Calculated properties

[r2SCAN, harmonic] thorium dodecaboride in No. 225, element: Th: root-mean-square displacement of Th along one axis at 298 K by r2SCAN = 0.043 Å